DFT results

[r2SCAN molecular dynamics] dimerized Si(100) (2×1) carrying 6.8 I atoms/nm² on former H sites of an adlayer of one H per dimer atom, recoil ejection of SiI from the surface, T = 0 K, supercell area 1.18 nm², outward normal recoil of the whole SiI species, with its Si atom 2.45 Å deeper than the topmost atom and 3 Si–Si bonds to the surface (remark: not checked against measurements): estimated asymptotic outward kinetic energy of Si for an initial recoil energy of 27.43 eV = 2.03 eV, outward E_kin of SiI after escape (estimate for 28.98 eV recoil) = 19.71 eV, outward E_kin of SiI after escape (estimate for 32.33 eV recoil) = 23.86 eV